compound; symmetry; theory; remark; result
Br5 K2 Mg1 Na1; Cmc21; r2SCAN+rVV10; -; "E_above_hull 30 meV/atom; energy of cohesion 3.19 eV atom⁻¹; mass per unit volume 3.27 g/cm^3"
Al1 Ga1 Pt1 Ru1; F-43m; r²SCAN; -; "perceptual lightness L* 72; a* value 2; CIELAB yellow-blue coordinate b* 0.00; C* (CIELAB color) 2"
Ga1 Hf1 Sc2; P4/mmm; r²SCAN; -; "ε2^inter(0.5 eV) 52; ε2^inter(0.75 eV) 38; ε2^inter(1 eV) 33; ε2^inter(1.25 eV) 25; ε2^inter(1.5 eV) 22; ε2^inter(2 eV) 17"
Ni5 Pd1 S8; F-43m; r²SCAN; metallic, and in good metals electrons carry most of the heat; "bulk-to-shear modulus ratio 2.60; longitudinal wave velocity 5.73 km s⁻¹; transverse elastic wave velocity vt 2.89 km s⁻¹; average elastic wave velocity vm 3.24 km s⁻¹; θD 387 K; lower limit of lattice thermal conductivity 1.0 W m⁻¹ K⁻¹"